Within DFT-PBE, InAl2N3 (P3m1) (+3% uniaxial strain along [11-20]) is found to have a minimum optical phonon frequency ω_min at the Γ point (imaginary modes negative) of 105.3 cm^-1.
wurtzite CdS (P63mc) (-2.4% biaxial strain in the (0001) plane) was studied in DFT-PBE, where its minimum optical phonon frequency ω_min at the Γ point (imaginary modes negative) equals 40.28 cm^-1.
Within DFT-PBE, NiAl (R-3m) is found to have a minimum optical phonon frequency ω_min at the Γ point (imaginary modes negative) of 191.8 cm^-1.
Within PET-OMat-S (machine-learned potential), Pb2AsVO6 (P4/mmm) is found to have a minimum optical phonon frequency ω_min at the Γ point (imaginary modes negative) of -129.8 cm^-1.
Within PET-OMat-S (machine-learned potential), CuPt-type InGaAs2 ((0001) in-plane biaxial strain of +1.5%) is found to have a minimum optical phonon frequency ω_min at the Γ point (imaginary modes negative) of 43.60 cm^-1.
TiAgAl2 (P4/mmm) (at 3 GPa) was studied in DFT-PBE, where its minimum optical phonon frequency ω_min at the Γ point (imaginary modes negative) equals 150.3 cm^-1.
Within PET-OMAD-S (machine-learned potential), TiGaAl (I41md) is found to have a minimum optical phonon frequency ω_min at the Γ point (imaginary modes negative) of 92.13 cm^-1.
In6AlP3Sb4 (R3m) (at 1 GPa) was studied in PET-OMat-S (machine-learned potential), where its minimum optical phonon frequency ω_min at the Γ point (imaginary modes negative) equals 21.46 cm^-1.
RbScTi2O6 (I-42m) was studied in MACE-MPA-0 (machine-learned potential), where its minimum optical phonon frequency ω_min at the Γ point (imaginary modes negative) equals -219.6 cm^-1.
Within DFT (r2SCAN), Y2ScGaN4 (P4mm) (same cell size and shape as Y2ScInN4) is found to have a minimum optical phonon frequency ω_min at the Γ point (imaginary modes negative) of -242.0 cm^-1.
NiAuSn8 (C222) was studied in MACE-MPA-0 (machine-learned potential), where its minimum optical phonon frequency ω_min at the Γ point (imaginary modes negative) equals 34.15 cm^-1.
B2 BeNi ((001) in-plane biaxial strain of -0.8%) was studied in PET-MAD-S 1.6 (machine-learned potential), where its minimum optical phonon frequency ω_min at the Γ point (imaginary modes negative) equals 499.3 cm^-1.
Within DFT (r2SCAN), TaNb2C3 (Immm) ((001) biaxial strain, ε_∥ = +2%, ε_⊥ = 0) is found to have a minimum optical phonon frequency ω_min at the Γ point (imaginary modes negative) of 112.9 cm^-1.
B6N5As (Cm) was studied in GFN1-xTB (tight binding), where its minimum optical phonon frequency ω_min at the Γ point (imaginary modes negative) equals 200.2 cm^-1.
rock-salt ScN (Fm-3m) (-1.5% biaxial strain in the (001) plane) was studied in DFT (LDA), where its minimum optical phonon frequency ω_min at the Γ point (imaginary modes negative) equals 281.4 cm^-1.
Within EAM (force field), Ti2WMoAl12 (I4/mmm) (remark: doubtful: it relaxed to a cell whose proportions differ from the given one's by over 8%) is found to have a minimum optical phonon frequency ω_min at the Γ point (imaginary modes negative) of 55.84 cm^-1.